Simulation summary

When the reaction Ru(cymene)* + O* → Ru* + cyclo[C(CH(CH3)2)CH(O)CHC(CH3)CHCH]* on Ru(0001) (cymene: p-cymene) is calculated with harmonic transition-state theory on r²SCAN+rVV10//rev-vdW-DF2 (remark: the same calculation in rev-vdW-DF2 missed its lab check on barriers; the saddle is only one stage's, and another may be higher; DFT didn't follow the whole path), the log10 of the forward reaction rate per site in s⁻¹ at unit coverages and 200 °C is -10.5, the log10 of the forward reaction rate per site in s⁻¹ at unit coverages and 300 °C is -6.6, the log10 of the forward reaction rate per site in s⁻¹ at unit coverages and 400 °C is -3.9 and the log10 of the backward rate constant in site⁻¹ s⁻¹ at 300 °C and unit coverages is 4.4.
We ran harmonic transition-state theory on r²SCAN+rVV10//rev-vdW-DF2 on the surface reaction MoOCl₂_ads → MoOCl_ads + Cl_ads on single-crystal Mo(110) (remark: the same calculation in rev-vdW-DF2 missed its lab check on barriers) and found that its log₁₀ of the forward rate constant k_f (s⁻¹) at 200 °C is 11.7, its log₁₀ of the forward rate constant k_f (s⁻¹) at 300 °C is 11.8, its log₁₀ of the forward rate constant k_f (s⁻¹) at 400 °C is 11.9 and its log10 of the backward rate constant in site⁻¹ s⁻¹ at 300 °C and unit coverages is 5.9.